Simulation summary

Crystal	Symmetry	System	Theory	Remark	Result
amorphous In-Ga-Zn oxide (In:Ga:Zn = 2:3:1)	-	Ga atom (neighbours O at 1.79, 1.87 and 1.87 Å; H at 1.60 Å; nearest metal In at 3.04 Å; 1.6 Å from the defect) at an O vacancy holding one H (charge +1; as H on metal; the missing O was bonded to 2 In and 1 Ga; nearest metals Ga at 1.7 Å, In at 2.1 Å, In at 3.3 Å, In at 3.5 Å and Ga at 3.6 Å)	HSE06 on r2SCAN geometries	such values missed their lab check; a learned potential made the glass	C_Q(⁷¹Ga) -22.3 MHz; EFG asymmetry parameter η 0.71
layered hexagonal (held flat) Al0.83Sc0.17N with La on 16.7% of the cation sites	-	stress-free, one quasi-random Al32Sc8La8N48 cell	r2SCAN	not checked against measurements	unit-cell parameter a 3.523 Å; unit-cell edge c 4.556 Å
H_i in a-In-Ga-O (In:Ga = 1:1)	-	simulation cell of 180 atoms, sample ID 2, Fermi level at the conduction band bottom, energies vs. ½H2	HSE06	a learned potential made the glass; not checked against measurements; includes a lasting rearrangement of the glass	E_form at the most stable site (OH beside 2 trapped e⁻, q = -1) 0.61 eV
clean 2×1 two-atomic-layer Ge film on Si(001)	-	reaction GeH4(g) → GeH3* + H* (dissociative adsorption) at the two atoms of one dimer (bare Ge and bare Ge), 2.36 nm² surface cell	r2SCAN+rVV10	-	formed Ge-Ge bond length in the final state (FS) 2.41 Å; H–Ge distance for the bond formed in the reaction, in the product 1.54 Å
transformation of surface-bound MoO(NH)Cl3 into surface-bound MoO(HCl)NCl2 on the Mo/N-terminated (001) facet of β-phase Mo2N	-	-	RPBE//rev-vdW-DF2	no saddle was found on the path; the top lies below the separated reactants or products	barrier along the proposed path, relative to the adsorbed reactant 1.14 eV
amorphous InGaZnO4	-	O atom (bonded to 1 In, 1 Ga and 1 Zn; 3.98 Å from the defect) at an O vacancy holding one H (charge -1; as H on metal; the missing O was bonded to 2 In and 1 Zn; nearest metals In at 2.0 Å, In at 2.1 Å, Zn at 2.4 Å, Ga at 2.8 Å and Ga at 2.9 Å)	r2SCAN	not checked against measurements; a learned potential made the glass; metals trap two of the electrons, and in HSE06 such forms are almost never as stable as charge +1; without the cell's charged background, about 0.2 eV higher per unit of positive charge; with the core hole its sign may differ	O 1s binding energy shift in the initial-state approximation, relative to the O mean in the pristine film -0.86 eV; initial-state O 1s core-level binding energy shift relative to the same atom in the defect-free structure 0.03 eV
amorphous Si3N4 with 4.3 NH2 and 4.3 NH per nm²	-	Mo(C6H6)2 adsorbed, 1.16 nm² cell	transition-state theory on HSE06-D3(BJ)//r2SCAN+rVV10	not checked against measurements; a structure isn't fully relaxed; one patch of a glass that a learned potential made; the slab has a lower form	activation energy for molecular desorption from the Arrhenius equation at 250 °C 0.82 eV; base-10 logarithm of the rate constant for desorption of the intact molecule in s⁻¹ at 150 °C 7.0; base-10 logarithm of the rate constant for desorption of the intact molecule in s⁻¹ at 250 °C 8.8; base-10 logarithm of the rate constant for desorption of the intact molecule in s⁻¹ at 350 °C 10.1; base-10 logarithm of the rate constant for desorption of the intact molecule in s⁻¹ at 450 °C 11.0
hafnium zirconium oxide (HfZrO4)	Pc, monoclinic	substitutional Si on the Hf site, polar orthorhombic phase, Hf and Zr in alternate (001) planes, charge 0, atom: O with 1 Si at 1.71 Å, 2 Zr at 2.17 to 2.37 Å and 1 Hf at 2.22 Å, 1.7 Å from the defect	HSE06 ΔSCF on r2SCAN geometries	such values missed their lab check	O 1s binding energy shift with respect to the corresponding site in the pristine bulk 1.71 eV; O 1s core-level binding energy shift relative to the average over O sites in the perfect crystal 1.47 eV